| compound | system | theory | remark | defect-caused initial-state shift of the Si 2p binding energy averaged over the 3 atoms 3.1 Å from the defect's center that form the 3rd highest-valued of 3 sorts there [eV] | defect-induced Si 2p core-level binding energy shift (initial-state approximation, single atom at 3.1 Å from the defect centre, 2nd highest in value of 3 groups there) [eV] | initial-state Si 2p binding-energy shift caused by the defect (mean over 2 atoms 3.1 Å from the defect's centre, the highest in value of 3 sorts there) [eV] |
|---|---|---|---|---|---|---|
| SiO2 on the polar faces of 4H-SiC | Si vacancy (charge +1; spin moment 1 μB; 6.4 Å into the 4H-SiC from the interface at the C face (000-1) of 4H-SiC; nearest its centre are C at 0.5 Å, C at 1.7 Å and C at 1.7 Å) in a stack | PBEsol on HSE06 geometries | atoms' shifts narrowly missed their lab check; one small model of the interface; atoms move off their sites | 0.28 | 0.88 | 0.96 |